- hydroxylated β-Ga2O3(010), with 5.8 terminal OH and 5.8 bridging OH per nm², reaction OH* + tBuOH → OtBu* + H2O (surface group's replacement), 1.37 nm² cell: r²SCAN+rVV10 d(Ga-O) of the new bond, product 1.85 Å